DFT results

Pd6Si (space group P4/mmm)
functional: WC
density of electronic states g(E) within roughly 0.2 eV on either side of the Fermi level: 0.612 states/eV per atom

BeAg2F4 (space group I-42m, tetragonal)
functional: HSE06
calculated band gap: 3.3 eV